compound; space group; theory; result
LiTi2(PO4)3; R-3c; r2SCAN meta-GGA; "rms vibrational amplitude of lithium along a single axis at T = 298 K 0.278 angstrom; rms vibrational amplitude of titanium along a single axis at T = 298 K 0.069 angstrom; rms vibrational amplitude of phosphorus along a single axis at T = 298 K 0.069 angstrom; rms vibrational amplitude of oxygen along a single axis at T = 298 K 0.100 angstrom"
SrAl2Ge2; P-3m1; r2SCAN meta-GGA; "rms vibrational amplitude of strontium along a single axis at T = 298 K 0.093 angstrom; rms vibrational amplitude of aluminum along a single axis at T = 298 K 0.090 angstrom; rms vibrational amplitude of germanium along a single axis at T = 298 K 0.084 angstrom"
CrSbSe3; Pnma; r2SCAN+rVV10; "rms vibrational amplitude of chromium along a single axis at T = 298 K 0.089 angstrom; rms vibrational amplitude of antimony along a single axis at T = 298 K 0.127 angstrom; rms vibrational amplitude of selenium along a single axis at T = 298 K 0.099 angstrom"
SbBO4; #141; r2SCAN meta-GGA; "rms vibrational amplitude of antimony along a single axis at T = 298 K 0.047 angstrom; rms vibrational amplitude of boron along a single axis at T = 298 K 0.060 angstrom; rms vibrational amplitude of oxygen along a single axis at T = 298 K 0.065 angstrom"
Ru2O5; #12; r2SCAN meta-GGA; "rms vibrational amplitude of ruthenium along a single axis at T = 298 K 0.063 angstrom; rms vibrational amplitude of oxygen along a single axis at T = 298 K 0.084 angstrom"
B-type Y2O3; -; r2SCAN meta-GGA; "rms vibrational amplitude of yttrium along a single axis at T = 298 K 0.068 angstrom; rms vibrational amplitude of oxygen along a single axis at T = 298 K 0.082 angstrom"
Ti2Pd2InSb; #122; r2SCAN meta-GGA; "rms vibrational amplitude of titanium along a single axis at T = 298 K 0.075 angstrom; rms vibrational amplitude of palladium along a single axis at T = 298 K 0.076 angstrom; rms vibrational amplitude of indium along a single axis at T = 298 K 0.077 angstrom; rms vibrational amplitude of antimony along a single axis at T = 298 K 0.075 angstrom"
Mg2SiO4; #70; r2SCAN meta-GGA; "rms vibrational amplitude of magnesium along a single axis at T = 298 K 0.094 angstrom; rms vibrational amplitude of silicon along a single axis at T = 298 K 0.062 angstrom; rms vibrational amplitude of oxygen along a single axis at T = 298 K 0.083 angstrom"
K3GdSi2O7; P63/mcm; r2SCAN meta-GGA; "rms vibrational amplitude of potassium along a single axis at T = 298 K 0.130 angstrom; rms vibrational amplitude of gadolinium along a single axis at T = 298 K 0.069 angstrom; rms vibrational amplitude of silicon along a single axis at T = 298 K 0.073 angstrom; rms vibrational amplitude of oxygen along a single axis at T = 298 K 0.123 angstrom"
delta1-LiZnPO4; -; r2SCAN meta-GGA; "rms vibrational amplitude of lithium along a single axis at T = 298 K 0.111 angstrom; rms vibrational amplitude of zinc along a single axis at T = 298 K 0.092 angstrom; rms vibrational amplitude of phosphorus along a single axis at T = 298 K 0.078 angstrom; rms vibrational amplitude of oxygen along a single axis at T = 298 K 0.099 angstrom"
CsTmCoS3; #63; r2SCAN+rVV10; "rms vibrational amplitude of cesium along a single axis at T = 298 K 0.140 angstrom; rms vibrational amplitude of thulium along a single axis at T = 298 K 0.093 angstrom; rms vibrational amplitude of cobalt along a single axis at T = 298 K 0.101 angstrom; rms vibrational amplitude of sulfur along a single axis at T = 298 K 0.099 angstrom"
Cu2HfTe3; #12; r2SCAN meta-GGA; "rms vibrational amplitude of copper along a single axis at T = 298 K 0.118 angstrom; rms vibrational amplitude of hafnium along a single axis at T = 298 K 0.090 angstrom; rms vibrational amplitude of tellurium along a single axis at T = 298 K 0.095 angstrom"